Computed values

| Compound | Symmetry | System | Theory | Result | expt. |
|---|---|---|---|---|---|
| ordered Hg0.5Zn0.5Se | Cm, no. 8 | external pressure of 4 GPa | evGW@r2SCAN | theoretical direct gap Eg,dir 1.101 eV | - |
| ZnSnSb2 | I-42d | -3% uniaxial strain along [110], other dimensions held | HSE06 | theoretical direct gap Eg,dir 0.475 eV | unstrained ZnSnSb2 (chalcopyrite, I-42d): band gap = 0.4 eV (298 K) |
| CdS3TeZn3 | P3m1, no. 156 | +1.5% [1-100] uniaxial strain | PBEsol+U | theoretical direct gap Eg,dir 0.232 eV | - |
| AlGeP | P3m1, no. 156 | in the unit cell of AlSiP | HSE06 | theoretical direct gap Eg,dir 2.019 eV | - |
| Cl6PdRa | R-3m, no. 166 | - | HSE06 | theoretical direct gap Eg,dir 1.862 eV | - |
| Ba2Br2CaClSb | P4/mmm, no. 123 | in the unit cell of Sr2CaSbBr2Cl | optB88-vdW | theoretical direct gap Eg,dir 0.415 eV | - |
| Al2O4Pb | P6322, no. 182 | - | B1WC | theoretical direct gap Eg,dir 4.547 eV | - |
| 2H-AlN | - | (11-20) biaxial strain, ε∥ = -2.4%, ε⊥ = 0 | HSE06 | theoretical direct gap Eg,dir 6.025 eV | unstrained AlN (P63mc): band gap = 6.0 eV (direct) |
| RhTeY | F-43m, no. 216 | - | HSE06 | theoretical direct gap Eg,dir 0.878 eV; mh* (harmonic average over directions) 0.166 m0 | - |
| CsGaHP | P3m1, no. 156 | - | DD-RSH-CAM | theoretical direct gap Eg,dir 2.449 eV | - |
| ClHPbSe | C2/m, no. 12 | biaxial ε∥ = +3%, (001) plane | DD-r2SCANH+SOC | theoretical direct gap Eg,dir 2.870 eV | - |
| Pb2Zn2SSe3 | R3m | on the lattice of Hg2Zn2SSe3 | HSE06 | theoretical direct gap Eg,dir 1.499 eV | - |
| Sr2YAgSe4 | P2/m | at 4 GPa | LDA | theoretical direct gap Eg,dir 1.048 eV | - |
| F2Lu2OSe | R-3m, no. 166 | - | HSE06 | theoretical direct gap Eg,dir 3.784 eV | - |
| AgI3 | R-3m, no. 166 | - | r2SCAN0 | theoretical direct gap Eg,dir 1.869 eV | - |
| Pb2AlTaO6 | Fm-3m | on the lattice of Ba2AlTaO6 | HSE06 | theoretical direct gap Eg,dir 3.787 eV | - |